Calculated properties

orthorhombic CaCdHf2O6 (100) (Pmc21) by r²SCAN → specific surface energy 1.27 J m⁻²
monoclinic RbTl3Cr2V2Cl12 (010) (Pm) by r²SCAN → specific surface energy 0.12 J m⁻²